Crystal, Symmetry, Method, Maximum local spin moment [μB]
Cs2Li3VO4, Ibam, r²SCAN, 1.740